- Nb3 Sc2 Si3 (space group Cmcm): r2SCAN meta-GGA calculated bandgap energy 0.00 eV
- N3 Ta1 Zn2 (space group Cmc2_1): derived from HSE06, and from the Bethe-Salpeter equation (on r2SCAN's bands, from G0W0's gap), with any spin-orbit correction first bright exciton energy with spin-orbit correction 3.63 eV
- (100)-oriented In2 Mg1 S4 surface (space group Fd-3m): r2SCAN+rVV10 E_vac − E_VBM 6.14 eV
- Rb2Zn2O3 (space group P21/c): r2SCAN meta-GGA mass density 5.22 g/cm³, decomposition energy ΔEd (compound minus competing phases) 56 meV/atom
- Al4 Ge1 O8 (space group C2/m), temperature: 300: Boltzmann equation in PET-MAD, on a structure that the potential relaxed and DFT didn't relative coherence contribution to the lattice thermal conductivity at 300 K (BTE, machine-learned potential) 2.08 %, relative weight of the four-phonon channel in the scattering of phonons that carry heat, from MLIP-based Boltzmann transport at 300 K 3.1 %, Λ50 at 300 K (phonon BTE, MLIP) 46.7 nm, κL along a at 300 K (MLIP, BTE) 15.62 W/(m K), κ_lat along the b axis at 300 K from the phonon Boltzmann equation with a machine-learned potential 41.11 W/(m K), lattice contribution to the c-axis thermal conductivity at 300 K from Boltzmann transport theory with a machine learning potential (MLP) 20.67 W/(m K)
- Ba4 N4 V1 (space group P-1): HSE06 hybrid DFT calculated bandgap energy 0.42 eV
- Th6Mn23-type Lu6Fe23 (space group Fm-3m): r2SCAN+DMFT at 600 K with a fixed double counting, paramagnetic, with an assumed rate for phonons ρ_DMFT(600 K) 126 micro-ohm cm, DMFT thermopower in the paramagnetic state at 600 K -13 uV/K
- Nd3AlSe6 (space group Cmc21), (131) surface: r2SCAN+rVV10 specific surface energy 0.73 J/m^2